Calculated properties

Formula; Symmetry; Theory; Remark; Mixing enthalpy with respect to Cmcm SrAsF and Cmcm SrPF [meV/atom]
Sr4As3PF4; Cm; MS1; doubtful: it includes the strain energy of another functional's geometry; 3.621